Ca3GeO in Imma, +2.25% biaxial strain in the (001) plane
functional: r2SCAN
remark: without LO-TO splitting
ω_max(Γ): 376 cm^-1

B5N4As in Imm2
functional: r2SCAN
remark: without LO-TO splitting
ω_max(Γ): 1121 cm^-1

ordered Mg2.5Cd0.5Pt2Au in I4/mmm, at 5 GPa
functional: PBEsol
remark: without LO-TO splitting
ω_max(Γ): 336 cm^-1

SrAg2Al2 in I4/mmm
functional: WC
remark: without LO-TO splitting
ω_max(Γ): 321 cm^-1

ZrInAl2 in I-4m2
functional: MACE-MPA-0 (machine-learned potential)
remark: without LO-TO splitting
ω_max(Γ): 306 cm^-1

LaAlGa2O6 in R-3
functional: SevenNet-0 (machine-learned potential)
remark: without LO-TO splitting
ω_max(Γ): 616 cm^-1

Ca2BiSb2 in Immm, -2.4% biaxial strain in the (100) plane
functional: PBEsol
remark: without LO-TO splitting
ω_max(Γ): 199 cm^-1

Mg4BiAsN6 in Cm
functional: r2SCAN
remark: without LO-TO splitting
ω_max(Γ): 777 cm^-1

AgCuGa2O4 in P-6m2
functional: LDA+U
remark: without LO-TO splitting
ω_max(Γ): 752 cm^-1

Rb4HCl3 in Cmmm
functional: PET-MAD-S 1.6+D3(BJ) (machine-learned potential)
remark: without LO-TO splitting
ω_max(Γ): 503 cm^-1

Al4GeHfO10 in Amm2, at 10 GPa
functional: PET-MAD-S 1.6 (machine-learned potential)
remark: without LO-TO splitting
ω_max(Γ): 940 cm^-1

La2Pd2GaAs in P-6m2
functional: PBEsol
remark: without LO-TO splitting
ω_max(Γ): 212 cm^-1